First-principles data

Task: estimate the r²SCAN result for an O atom (bonded to 2 In, 1 Ga and 1 Zn; 2.68 Å from the defect) at interstitial H (charge -1; as H on metal; nearest metals Zn at 1.6 Å, Ga at 1.8 Å, Ga at 2.7 Å, In at 3.1 Å and Ga at 3.3 Å) in amorphous InGaZnO$_{4}$ (a-InGaZnO$_{4}$) (remark: such values missed their lab check; a learned potential made the glass; usually not the lowest form at this charge).
Answer: quadrupole coupling C_Q of ¹⁷O -3.07 MHz and field-gradient asymmetry η 0.28